According to SCAN+rVV10, Cu3AsS4 [P-43m, no. 215] has a mean density of states in a window of roughly ±0.4 eV centred on EF of 0.359 states/eV per atom.

According to DFT-r2SCAN, the BaBi5(100) surface [Immm, no. 71] (d_slab = 5.1 Å) (remark: doubtful) has a mean density of states in a window of roughly ±0.2 eV centred on EF of 0.338 states/eV per atom.

According to DFT-HSE06, the (010) surface of Zr2FeSi2 [C2/m] (3.9 Å film) has a mean density of states in a window of roughly ±0.2 eV centred on EF of 0.528 states/eV per atom.

At the r2SCAN+D3(BJ) level, a neutral vacant Zn site (Va_Zn) in a sheet of YZnPS (32 atoms per supercell, pure elements as reference) shows a defect formation enthalpy ΔHf of 2.38 eV.

According to r2SCAN+SOC, a neutral Ti vacancy (next to 5 Nb and 5 Ti) in Ti3Nb2 [I4/mmm] (25-atom cell) has a mean density of states in a window of roughly ±0.4 eV centred on EF of 1.301 states/eV per atom.

At the DFT-PBEsol level, Ti4CrN5 [I4/mmm] (remark: not the ground state) shows a mean density of states in a window of roughly ±0.2 eV centred on EF of 0.357 states/eV per atom, a spin polarization around the Fermi energy of -13.79 %, an arithmetic mean of the Voigt and Reuss shear moduli of 186.9 GPa, a Young's modulus E in the Hill approximation of 463.1 GPa, a second-order elastic constant C11 of 545.7 GPa and a second-order elastic constant C12 of 209.0 GPa.

At the DFT-r2SCAN level, a neutral vacant Pd site (Va_Pd) in Hf2PdNi9 [P4/mmm, no. 123] (48 atoms per supercell, pure elements as reference) shows a defect formation enthalpy ΔHf of 1.41 eV.

According to DFT-PBEsol, MnCoGa [I4mm, no. 107] has a volume of 12.1 Å^3/atom.